Computed values

r2SCAN gives Th2Ni17-type Ti₂Be₁₇ a C11 of 344 GPa, a C12 of 32.9 GPa, a C13 of 12.8 GPa, a C33 of 367 GPa and a C44 of 150 GPa.
r2SCAN predicts that LaRh₂Bi₂ [P2₁/m] (remark: elastically unstable) has a C11 of 131 GPa, a C12 of 76.1 GPa, a C13 of 89.8 GPa, a C22 of 109 GPa, a C23 of 80.1 GPa and a C33 of 129 GPa.
r2SCAN predicts that SrCuGa6 [P4/mmm] has a C11 of 102 GPa, a C12 of 49.0 GPa, a C13 of 44.6 GPa, a C33 of 138 GPa, a C44 of 38.1 GPa and a C66 of 30.7 GPa.
r2SCAN+U gives MnTiV₂O₆ [P1] a C44 of 53.2 GPa, a C55 of 65.7 GPa, a C66 of 85.6 GPa, a C14 of -4.3 GPa, a C15 of -1.2 GPa and a C16 of 1.1 GPa.
r2SCAN+U predicts that Rb₃Cr(OH)₆ [R-3c] has a C11 of 58.0 GPa, a C12 of 25.8 GPa, a C13 of 14.5 GPa, a C33 of 38.6 GPa, a C44 of 11.9 GPa and a C14 of -2.3 GPa.
r2SCAN gives WNi₃Rh [P2₁/m] a C11 of 418 GPa, a C12 of 186 GPa, a C13 of 208 GPa, a C22 of 453 GPa, a C23 of 175 GPa and a C33 of 404 GPa.
r2SCAN gives CaGaO(BO3) [Ccc2] a C44 of 14.5 GPa, a C55 of 35.6 GPa and a C66 of 29.1 GPa.
r2SCAN+rVV10 gives MnAsS₄ [C2/m] a C44 of 67.9 GPa, a C55 of 14.9 GPa, a C66 of 8.4 GPa, a C15 of -0.7 GPa, a C25 of -0.7 GPa and a C35 of -23.6 GPa.
r2SCAN predicts that HfNiAl₂ [Cmcm] has a C44 of 75.4 GPa, a C55 of 139 GPa and a C66 of 86.8 GPa.
r2SCAN gives ScZr₂Ni₂ [C2/m] a C46 of 11.4 GPa.
r2SCAN predicts that MoN₂ [P6₃/mmc] has a C11 of 544 GPa, a C12 of 189 GPa, a C13 of 196 GPa, a C33 of 1002 GPa and a C44 of 218 GPa.
r2SCAN predicts that PdPtF₆ [P2₁/c] has a C44 of 4.7 GPa, a C55 of 10.3 GPa, a C66 of 56.4 GPa, a C15 of -3.0 GPa, a C25 of -2.7 GPa and a C35 of 10.5 GPa.